Compound; Symmetry; Functional; Result
Ca6RuBi2; P21/c; r²SCAN; "theoretical density 4.23 g cm⁻³; signed distance to the hull of all other phases (positive above) 181 meV atom⁻¹; atomisation energy per atom 3.04 eV per atom; Fermi-level density of states 0.11 per eV per atom"
NiZrGe half-Heusler; -; r²SCAN; "theoretical density 7.36 g cm⁻³; signed distance to the hull of all other phases (positive above) -96 meV atom⁻¹; atomisation energy per atom 5.60 eV per atom"
InTi3; No. 139; r²SCAN; "theoretical density 5.88 g cm⁻³; signed distance to the hull of all other phases (positive above) -27 meV atom⁻¹; atomisation energy per atom 4.31 eV per atom; Fermi-level density of states 0.62 per eV per atom"
Ga12ZnK4P10; No. 217; r²SCAN; "theoretical density 4.09 g cm⁻³; signed distance to the hull of all other phases (positive above) 17 meV atom⁻¹; atomisation energy per atom 3.18 eV per atom"